Computed values

* Tl2VBr4F2 in I4/mmm, no. 139: r²SCAN+rVV10 formation energy per atom -1.59 eV atom⁻¹
* CePtSi3 in I4mm, no. 107: r2SCAN formation energy per atom -0.85 eV atom⁻¹